Compound, System, Functional, Remark, Result
Si–N bond-breaking reaction between OH⁻ and a cluster mimicking silicon nitride (Si(OH)3-NHSiH3) under aqueous conditions, "6 extra explicit H2O, [etchant] = 1 M, associative pathway", ωB97M-V/SMD//B3LYP-D4, this method missed its lab check, "ΔG of the reactant complex vs. separated reactants (25 °C) -21.3 kJ/mol; free energy of TS1 with respect to the isolated reactants at 25 °C (Si–O formation with 2 H transfers) 42.3 kJ/mol; Gibbs energy change from the separated reactants to the first intermediate (adduct) at 25 °C 12.6 kJ/mol; ΔG(TS2, 2 H transfers) vs. separated reactants at 25 °C 38.3 kJ/mol; Gibbs free energy of the second intermediate (adduct) relative to the separated reactants at 25 °C 11.3 kJ/mol; relative free energy of the product complex (PC) at 25 °C, with the sum of the isolated reactants set to zero -48.0 kJ/mol"
wet-etch step in which aqueous HF2⁻ breaks the In-O bond of the In2O3 cluster model InF2(H2O)-OIn(OH)2(H2O), "extra explicit waters: 3, etchant: 1 M, path: new group binds to the metal first", r2SCAN-D4/SMD//B3LYP-D4, "this method missed its lab check; includes the metal's uptake of water; the metal may hold too few waters; forms with a further bridge, which can be much lower, were left out", "ΔG of the reactant complex vs. separated reactants (25 °C) -99.1 kJ/mol; G_rel(TS2) at 25 °C (In–F bond making, isolated reactants = 0) -77.3 kJ/mol; G_rel of intermediate 3 (bond intact, new non-H2O ligand on metal, zero at separated reactants, 25 °C) -78.4 kJ/mol"
the aqueous cleavage of the Ge-O bond of Ge(OH)3-OGe(OH)3 (a cluster model of GeO2) by F⁻, "6 further explicit waters, etchant at 1 mol/L, associative path", ωB97M-V/C-PCM//B3LYP-D4, this method missed its lab check, "ΔG of the reactant complex vs. separated reactants (25 °C) -10.9 kJ/mol; ΔG of TS1 for Ge-F bond formation at 25 °C with respect to the separate reactants 2.2 kJ/mol; ΔG(separated reactants → intermediate adduct) at 25 °C -30.9 kJ/mol; ΔG of TS2 vs. separated reactants (Ge–O cleavage, 25 °C) 24.8 kJ/mol; relative free energy of the product complex (PC) at 25 °C, with the sum of the isolated reactants set to zero -8.3 kJ/mol"
wet-etch step in which aqueous OH⁻ breaks the Ge-Se bond of the GeSe cluster model GeH2(OH)-SeGeH3, "3 additional explicit water molecules, 1 M etchant, direct pathway without adduct formation", PBE0-D3(BJ)/SMD//B3LYP-D4, this method missed its lab check, "ΔG of the reactant complex vs. separated reactants (25 °C) 2.1 kJ/mol; ΔG‡ relative to separated reactants (Ge-O forming, Ge-Se breaking, H transfer, 25 °C) 38.5 kJ/mol; relative free energy of the product complex (PC) at 25 °C, with the sum of the isolated reactants set to zero -17.1 kJ/mol"
HF-induced splitting of the Si–N bond in a water-solvated silicon nitride cluster (SiF3-NHSiH3), "6 extra explicit H2O, [etchant] = 1 M, associative pathway", r2SCAN-D4/SMD//B3LYP-D4, this method missed its lab check, ΔG of the reactant complex vs. separated reactants (25 °C) 27.8 kJ/mol; Gibbs free energy of the first transition state (Si-F bond formation and H transfer) relative to the separated reactants at 25 °C 29.9 kJ/mol; Gibbs energy change from the separated reactants to the first intermediate (adduct) at 25 °C -16.7 kJ/mol; Gibbs free energy of the second transition state (H transfer) relative to the separated reactants at 25 °C -8.3 kJ/mol; Gibbs free energy of the second intermediate (adduct) relative to the separated reactants at 25 °C -20.6 kJ/mol; ΔG‡ for Si-O bond formation via TS3 measured from the separated reactants at 25 °C -0.3 kJ/mol
Si-H bond oxidation by HO2⁻ in water (Si cluster model SiH(SiH3)2-H), "4 more waters included explicitly, 1 mol dm⁻³ etchant, oxidation proceeds stepwise", PBE0-D3(BJ)/SMD//B3LYP-D4, this method missed its lab check, "ΔG of the reactant complex vs. separated reactants (25 °C) 20.2 kJ/mol; ΔG of TS1 for Si-O bond formation at 25 °C with respect to the separate reactants 39.2 kJ/mol; ΔG(separated reactants → intermediate adduct) at 25 °C 29.5 kJ/mol; Gibbs free energy of TS2 (H–O bond formation, Si–H and O–O bond cleavage) relative to the separated reactants at 25 °C 70.2 kJ/mol; relative free energy of the product complex (PC) at 25 °C, with the sum of the isolated reactants set to zero -406.1 kJ/mol"
wet-etch step in which H3PO4 in water breaks the Si-O bond of the SiO2 cluster model Si(OH)F2-OSiH3, "1 extra explicit H2O, 1 M etchant, associative mechanism", LC-ωPBE-D3(BJ)/SMD//B3LYP-D4, this method missed its lab check, "ΔG of the reactant complex vs. separated reactants (25 °C) 18.8 kJ/mol; Gibbs energy change from the separated reactants to the first intermediate (adduct) at 25 °C 25.4 kJ/mol; Gibbs free energy of the second intermediate (adduct) relative to the separated reactants at 25 °C 50.5 kJ/mol; ΔG‡ for Si-O bond cleavage via TS3 measured from the separated reactants at 25 °C 54.4 kJ/mol; relative free energy of the product complex (PC) at 25 °C, with the sum of the isolated reactants set to zero 34.3 kJ/mol"
the aqueous cleavage of the Si-O bond of Si(OH)3-OAs(OH)2 (a cluster model of arsenic-doped oxide) by HO2⁻ (keeping its O-O bond), "3 further explicit waters, etchant at 1 mol/L, associative path", LC-ωPBE-D3(BJ)/SMD//B3LYP-D4, this method missed its lab check, "ΔG of the reactant complex vs. separated reactants (25 °C) -11.8 kJ/mol; ΔG of TS1 for Si-O bond formation at 25 °C with respect to the separate reactants 28.9 kJ/mol; ΔG(separated reactants → intermediate adduct) at 25 °C 12.0 kJ/mol; ΔG of TS2 vs. separated reactants (Si–O cleavage, 25 °C) 31.8 kJ/mol; relative free energy of the product complex (PC) at 25 °C, with the sum of the isolated reactants set to zero -6.4 kJ/mol"
aqueous cleavage of the Ti-N bond of Ti(NH2)3-NHTi(NH2)3 (a cluster model of a nitrogen-rich nitride of Ti) by water, "+3 explicit H2O, pure H2O, hydrolysis", PBE0-D3(BJ)/SMD//B3LYP-D4, "this method missed its lab check; includes the metal's uptake of water; the metal may hold too few waters; forms with a further bridge, which can be much lower, were left out", ΔG of the reactant complex vs. separated reactants (25 °C) -366.9 kJ/mol; activation free energy ΔG‡ for breaking the Ti-N bond at 25 °C (referenced to infinitely separated reactants) -340.5 kJ/mol
aqueous cleavage of the Si-As bond of SiH2(OH)-AsH2 (a cluster model of arsenic-doped silicon) by F⁻ with NH4⁺, "associative reaction path, 1 M etchant as a preformed complex, 3 added explicit waters", LC-ωPBE-D3(BJ)/SMD//B3LYP-D4, this method missed its lab check, "ΔG of the reactant complex vs. separated reactants (25 °C) 21.0 kJ/mol; ΔG of TS1 for Si-F bond formation at 25 °C with respect to the separate reactants 40.2 kJ/mol; Gibbs energy change from the separated reactants to the first intermediate (adduct) at 25 °C 29.1 kJ/mol; ΔG of TS2 vs. separated reactants (Si–As cleavage, 25 °C) 44.7 kJ/mol; ΔG(separated reactants → Int2) at 25 °C, with the bond cleaved and a new substituent on the central atom 32.4 kJ/mol; G_rel of the 3rd TS (H transfer, T = 25 °C, zero at separated reactants) 34.0 kJ/mol"
the aqueous oxidation of the Ge-H bond of Ge(SiH3)3-H (a cluster model of SiGe) by H2O2 with HCl, "3 further explicit waters, etchant at 1 mol/L, its parts already together, one-step oxidation", LC-ωPBE-D3(BJ)/SMD//B3LYP-D4, this method missed its lab check, "ΔG of the reactant complex vs. separated reactants (25 °C) 26.9 kJ/mol; transition-state Gibbs free energy relative to separated reactants, Ge-O and H-O formation, Ge-H and O-O cleavage and H transfer at 25 °C 144.7 kJ/mol; relative free energy of the product complex (PC) at 25 °C, with the sum of the isolated reactants set to zero -363.8 kJ/mol"
"acidic hydrolytic cleavage of the Al-O bond joining Al(OH)2(H2O) and OSi(OH)3 by H3O⁺ in aqueous solution, as a cluster model of aluminum silicate", "explicit solvation by 3 extra waters, 1 molar etchant, hydrolytic mechanism", r2SCAN-D4/SMD//B3LYP-D4, "this method missed its lab check; includes the metal's uptake of water; the metal may hold too few waters; forms with a further bridge, which can be much lower, were left out", "ΔG of the reactant complex vs. separated reactants (25 °C) -24.8 kJ/mol; relative free energy of the product complex (PC) at 25 °C, with the sum of the isolated reactants set to zero -3.0 kJ/mol"
aqueous-phase Si–O bond breaking in the Si(OH)3-OB(OH)2 borosilicate-glass cluster model by HF and H3PO4, "associative reaction path, 1 M etchant as a preformed complex, 3 added explicit waters", ωB97M-V/C-PCM//B3LYP-D4, this method missed its lab check, ΔG of the reactant complex vs. separated reactants (25 °C) 22.9 kJ/mol; free energy of TS1 with respect to the isolated reactants at 25 °C (Si–F formation with 2 H transfers) 66.9 kJ/mol; Gibbs energy change from the separated reactants to the first intermediate (adduct) at 25 °C 18.4 kJ/mol; Gibbs free energy of the second transition state (H transfer) relative to the separated reactants at 25 °C 32.4 kJ/mol; Gibbs free energy of the second intermediate (adduct) relative to the separated reactants at 25 °C 13.0 kJ/mol; relative free energy ΔG of the adduct INT3 at 25 °C with the separated reactants as reference 20.1 kJ/mol
the aqueous cleavage of the Ge-O bond of Ge(GeH3)2(OH)-OGeH3 (a cluster model of germanium's native oxide) by HF, "3 further explicit waters, etchant at 1 mol/L, associative path", LC-ωPBE-D3(BJ)/SMD//B3LYP-D4, this method missed its lab check, "ΔG of the reactant complex vs. separated reactants (25 °C) 12.0 kJ/mol; Gibbs free energy of the first transition state (Ge-F bond formation and H transfer) relative to the separated reactants at 25 °C 51.9 kJ/mol; ΔG(separated reactants → intermediate adduct) at 25 °C 20.7 kJ/mol; ΔG of TS2 vs. separated reactants (Ge–O cleavage, 25 °C) 19.9 kJ/mol; relative free energy of the product complex (PC) at 25 °C, with the sum of the isolated reactants set to zero 8.2 kJ/mol"
"cleavage of the Ti–N bond in Ti(OH)3-NHTi(OH)3 by HO2⁻ in aqueous solution, the O-O bond of the attacking HO2⁻ staying whole, Ti(OH)3-NHTi(OH)3 modelling oxidized Ti nitride surfaces", "extra explicit waters: 3, etchant: 1 M, path: new group binds to the metal first", LC-ωPBE-D3(BJ)/SMD//B3LYP-D4, "this method missed its lab check; includes the metal's uptake of water; the metal may hold too few waters; forms with a further bridge, which can be much lower, were left out", "ΔG of the reactant complex vs. separated reactants (25 °C) -73.2 kJ/mol; ΔG of TS1 for Ti-O bond formation at 25 °C with respect to the separate reactants -50.9 kJ/mol; Gibbs free energy at 25 °C of intermediate Int1 (after the metal binds a new ligand other than water, before bond cleavage) referenced to the infinitely separated reactants -60.8 kJ/mol; ΔG(separated reactants → Int2) at 25 °C, with the bond still intact and a new ligand other than water on the metal -80.5 kJ/mol; G_rel of the 3rd TS (H transfer, T = 25 °C, zero at separated reactants) -75.2 kJ/mol; G_rel of intermediate 3 (bond intact, new non-H2O ligand on metal, zero at separated reactants, 25 °C) -101.1 kJ/mol"
wet-etch step in which HCl in water breaks the In-N bond of the InN cluster model In(NH2)2(NH3)-NHIn(NH2)2(NH3), "3 extra explicit H2O, [preassociated etchant] = 1 M, via initial coordination of the entering group to the metal", PBE0-D3(BJ)/SMD//B3LYP-D4, "this method missed its lab check; includes the metal's uptake of water; the metal may hold too few waters; forms with a further bridge, which can be much lower, were left out", "ΔG of the reactant complex vs. separated reactants (25 °C) -275.6 kJ/mol; ΔG of TS1 for In-Cl bond formation at 25 °C with respect to the separate reactants -250.4 kJ/mol; relative Gibbs energy ΔG of the intermediate (bond uncleaved, incoming non-water group bound to the metal, 25 °C, separated reactants as zero) -257.2 kJ/mol; ΔG of TS2 vs. separated reactants (In–N cleavage, 25 °C) -206.9 kJ/mol; relative free energy of the product complex (PC) at 25 °C, with the sum of the isolated reactants set to zero -237.7 kJ/mol"
"Si-C scission of Si(OH)3-CH2F by F⁻ in water, modelling a low-k film before or after plasma exposure", "3 extra explicit H2O, [etchant] = 1 M, associative pathway", PBE0-D3(BJ)/SMD//B3LYP-D4, this method missed its lab check, "ΔG of the reactant complex vs. separated reactants (25 °C) 3.6 kJ/mol; ΔG of TS1 for Si-F bond formation at 25 °C with respect to the separate reactants 35.4 kJ/mol; ΔG(separated reactants → intermediate adduct) at 25 °C 26.0 kJ/mol; Gibbs energy at 25 °C of the second transition state, where the Si–C bond is cleaved and hydrogen is transferred, referenced to infinitely separated reactants 134.2 kJ/mol; relative free energy of the product complex (PC) at 25 °C, with the sum of the isolated reactants set to zero -74.8 kJ/mol"
aqueous cleavage of the Si-O bond of Si(OH)F2-OH by HO2⁻ (keeping its O-O bond), "3 extra explicit H2O, [etchant] = 1 M, associative pathway", LC-ωPBE-D3(BJ)/SMD//B3LYP-D4, this method missed its lab check, "ΔG of the reactant complex vs. separated reactants (25 °C) -32.1 kJ/mol; ΔG of TS1 for Si-O bond formation at 25 °C with respect to the separate reactants 13.4 kJ/mol; ΔG(separated reactants → intermediate adduct) at 25 °C -34.4 kJ/mol; free energy of the second transition state (Si–O bond breaking and hydrogen transfer) with respect to the isolated reactants at 25 °C 42.5 kJ/mol; relative free energy of the product complex (PC) at 25 °C, with the sum of the isolated reactants set to zero -5.8 kJ/mol"
Si–N bond cleavage by F⁻ in the silicon nitride cluster model Si(NH2)3-NH2 in aqueous solution, "4 extra explicit H2O, [etchant] = 1 M, associative pathway", r2SCAN-D4/SMD//B3LYP-D4, this method missed its lab check, ΔG of the reactant complex vs. separated reactants (25 °C) 13.7 kJ/mol; ΔG of TS1 for Si-F bond formation at 25 °C with respect to the separate reactants 47.1 kJ/mol; Gibbs energy change from the separated reactants to the first intermediate (adduct) at 25 °C 32.6 kJ/mol; Gibbs free energy of the second transition state (H transfer) relative to the separated reactants at 25 °C 28.8 kJ/mol; Gibbs free energy of the second intermediate (adduct) relative to the separated reactants at 25 °C 16.2 kJ/mol; relative free energy ΔG of the adduct INT3 at 25 °C with the separated reactants as reference 16.9 kJ/mol
wet-etch step in which HCl in water breaks the Zr-O bond of the ZrO2 cluster model Zr(OH)F2-OZr(OH)3, "3 extra explicit H2O, [preassociated etchant] = 1 M, via initial coordination of the entering group to the metal", ωB97M-V/SMD//B3LYP-D4, "this method missed its lab check; includes the metal's uptake of water; the metal may hold too few waters; forms with a further bridge, which can be much lower, were left out", "ΔG of the reactant complex vs. separated reactants (25 °C) -107.6 kJ/mol; ΔG of TS1 for Zr-Cl bond formation at 25 °C with respect to the separate reactants -92.3 kJ/mol; relative Gibbs energy ΔG of the intermediate (bond uncleaved, incoming non-water group bound to the metal, 25 °C, separated reactants as zero) -134.3 kJ/mol; ΔG of TS2 vs. separated reactants (Zr–O cleavage, 25 °C) -82.0 kJ/mol; relative free energy of the product complex (PC) at 25 °C, with the sum of the isolated reactants set to zero -94.1 kJ/mol"
scission of the Si–P linkage in Si(OH)3–PH2 (cluster representing Si:P) by the OH⁻ anion in water, "3 extra explicit H2O, [etchant] = 1 M, associative pathway", DLPNO-CCSD(T)/CBS//B3LYP-D4 plus ωB97M-V/SMD solvation, this method missed its lab check, "ΔG of the reactant complex vs. separated reactants (25 °C) -15.0 kJ/mol; Gibbs free energy of the first transition state (Si-O bond formation and H transfer) relative to the separated reactants at 25 °C 42.2 kJ/mol; Gibbs energy change from the separated reactants to the first intermediate (adduct) at 25 °C 9.1 kJ/mol; ΔG(separated reactants → Int2) at 25 °C, with the bond cleaved and a new substituent on the central atom -39.7 kJ/mol; G_rel of the 3rd TS (H transfer, T = 25 °C, zero at separated reactants) -27.5 kJ/mol; relative free energy of the product complex (PC) at 25 °C, with the sum of the isolated reactants set to zero -92.9 kJ/mol"
H3O⁺-mediated hydrolytic rupture of the Zr–N bond of the oxidized zirconium nitride surface model ZrF3-NH2 in aqueous acid, "explicit solvation by 3 extra waters, 1 molar etchant, hydrolytic mechanism", PBE0-D3(BJ)/SMD//B3LYP-D4, this method missed its lab check; includes the metal's uptake of water; the metal may hold too few waters, "ΔG of the reactant complex vs. separated reactants (25 °C) -132.1 kJ/mol; G_rel(TS) referenced to separated reactants, Zr-N bond cleavage plus H transfer, 25 °C -80.5 kJ/mol; relative free energy of the product complex (PC) at 25 °C, with the sum of the isolated reactants set to zero -153.8 kJ/mol"
wet-etch step in which aqueous HF2⁻ breaks the Sc-N bond of the ScN cluster model ScF2(H2O)-NHSc(OH)2(H2O), "extra explicit waters: 3, etchant: 1 M, path: new group binds to the metal first", ωB97M-V/SMD//B3LYP-D4, "this method missed its lab check; includes the metal's uptake of water; the metal may hold too few waters; forms with a further bridge, which can be much lower, were left out", "ΔG of the reactant complex vs. separated reactants (25 °C) -87.3 kJ/mol; ΔG of TS1 for Sc-F bond formation at 25 °C with respect to the separate reactants -64.5 kJ/mol; Gibbs free energy at 25 °C of intermediate Int1 (after the metal binds a new ligand other than water, before bond cleavage) referenced to the infinitely separated reactants -125.1 kJ/mol; G_rel(TS2) at 25 °C (Sc–F bond making, isolated reactants = 0) -97.4 kJ/mol; ΔG(separated reactants → Int2) at 25 °C, with the bond still intact and a new ligand other than water on the metal -146.0 kJ/mol; TS3 free energy vs. free reactants (H transfer with Sc-N bond rupture, 25 °C) -98.6 kJ/mol"
the aqueous cleavage of the Si-C bond of Si(OH)F2-CH2SiH3 (a cluster model of SiC or SiCO) by two HF, "3 further explicit waters, etchant at 1 mol/L, its parts already together, associative path", ωB97M-V/SMD//B3LYP-D4, this method missed its lab check, "ΔG of the reactant complex vs. separated reactants (25 °C) 30.6 kJ/mol; free energy of TS1 with respect to the isolated reactants at 25 °C (Si–F formation with 4 H transfers) 44.7 kJ/mol; Gibbs energy change from the separated reactants to the first intermediate (adduct) at 25 °C 21.9 kJ/mol; G_rel of the second TS (H transfer and Si–F bond formation, 25 °C, zero at the isolated reactants) 47.2 kJ/mol; Gibbs free energy of the second intermediate (adduct) relative to the separated reactants at 25 °C 31.4 kJ/mol; Gibbs energy of the third transition state relative to the separated reactants (Si-C breaks and 3 H transfers, 25 °C) 132.7 kJ/mol"